Simulation summary

HSE gives tetragonal KRb3Li4Te4 (I4mm, tetragonal) ((001)-plane biaxial strain: -1.5%) a lattice constant a of 6.849 Å, a lattice constant c of 16.05 Å, a density of 3.679 g/cm³, a mean distance to the nearest neighbour of 3.105 Å, a shortest distance from Rb to its first shell of neighbours of 3.622 Å and a longest distance from Rb to its first shell of neighbours of 3.801 Å.
r²SCAN predicts that orthorhombic Mg3In2Sn3 (Immm, orthorhombic) has a lattice constant a of 4.381 Å, a lattice constant b of 4.425 Å, a lattice constant c of 19.83 Å, a density of 5.690 g/cm³ and a mean distance to the nearest neighbour of 3.115 Å.
r²SCAN gives orthorhombic Ba3GeAlSn2 (Imm2, orthorhombic) a lattice constant a of 4.581 Å, a lattice constant b of 5.232 Å, a lattice constant c of 20.49 Å, a density of 5.065 g/cm³, a mean distance to the nearest neighbour of 3.051 Å and a shortest distance from Al to its first shell of neighbours of 2.507 Å.
HSE gives monoclinic In6Al3GaP10 (Pm, monoclinic) ((100)-plane biaxial strain: -1.5%) a lattice constant a of 7.077 Å, a lattice constant b of 3.987 Å, a lattice constant c of 16.49 Å, a density of 4.144 g/cm³, a mean distance to the nearest neighbour of 2.417 Å and a shortest distance from Ga to its first shell of neighbours of 2.340 Å.